## the gas-phase reaction Hf(MeCp)2(CH3)2 + cyclo[NHSiH2NHSiH2] → Hf(cyclo[NSiH2NHSiH2])(MeCp)(CH3)2 + MeCpH, second reactant: a molecular model of a silazane ring of two Si; surface modeled: silicon nitride; MeCpH: 1-methylcyclopentadiene
ωB97M-V//ωB97X-D3(BJ) results
Eckart tunneling coefficient of the highest-lying transition state at 100 °C: 3.3
Eckart tunneling coefficient of the highest-lying transition state at 200 °C: 2
Eckart tunneling coefficient of the highest-lying transition state at 300 °C: 1.6
Eckart tunneling coefficient of the highest-lying transition state at 400 °C: 1.4

## a-InGaZnO (In:Ga:Zn = 3:1:1), Zn atom (bonded to 5 O; 3.04 Å from the defect) at an O vacancy (charge +2; the missing O was bonded to 2 In and 2 Zn; nearest metals In at 2.2 Å, In at 2.3 Å, Zn at 2.4 Å, Zn at 2.8 Å and Zn at 3.0 Å)
r2SCAN results
remark: not checked against measurements; a learned potential made the glass; without the cell's charged background, about 0.2 eV higher per unit of positive charge; with the core hole its sign may differ
ΔEB(Zn 1s, initial state) with respect to the pristine-film Zn average: 0.46 eV
initial-state Zn 1s core-level shift (CLS) from the same atom's binding energy in the pristine structure: 0.32 eV